Calculated properties

ScTi₂Zn₆(10-10) slab (P6/mmm), 12.7 Å thick film by DFT-r2SCAN → surface energy γ 1.75 J/m2
In2Al3P5 (C2) by MACE-MPA-0 (machine-learned potential) → elastic Debye temperature θD 405.2 K